First-principles data

| formula | space group | theory | result |
|---|---|---|---|
| FeY₂O₅ | Pnma, No. 62 | r²SCAN+U | one-dimensional rms displacement of Y atoms at 0 K 0.036 angstrom; one-dimensional rms displacement of Fe atoms at 0 K 0.037 angstrom; one-dimensional rms displacement of O atoms at 0 K 0.057 angstrom |
| FrSbBrF₃ | P1̄, No. 2 | r²SCAN | one-dimensional rms displacement of Fr atoms at 0 K 0.047 angstrom; one-dimensional rms displacement of Sb atoms at 0 K 0.046 angstrom; one-dimensional rms displacement of Br atoms at 0 K 0.063 angstrom; one-dimensional rms displacement of F atoms at 0 K 0.078 angstrom |
| MoZrCa₂O₆ | P2₁/c, No. 14 | r²SCAN+U | one-dimensional rms displacement of Ca atoms at 0 K 0.049 angstrom; one-dimensional rms displacement of Zr atoms at 0 K 0.032 angstrom; one-dimensional rms displacement of Mo atoms at 0 K 0.030 angstrom; one-dimensional rms displacement of O atoms at 0 K 0.057 angstrom |
| In₇GeIrO₈ | F4̄3m, No. 216 | r²SCAN | one-dimensional rms displacement of In atoms at 0 K 0.036 angstrom; one-dimensional rms displacement of Ge atoms at 0 K 0.035 angstrom; one-dimensional rms displacement of Ir atoms at 0 K 0.026 angstrom; one-dimensional rms displacement of O atoms at 0 K 0.056 angstrom |